Computed values

evGW@r2SCAN run on ZnMg₃S₄ (P4̄3m, cubic) finished: reflectance at 589 nm = 10.84 %, n at 589 nm = 1.981, Im(ñ) at 589 nm = 0.000, n at 193 nm = 2.684, Im(ñ) at 193 nm = 0.300
OFR2 run on CdMgMo₆ (Pm3̄, cubic), 1 + 1 superlattice (remark: doubtful: it includes the strain energy of another functional's geometry) finished: formation energy = 0.29 eV/atom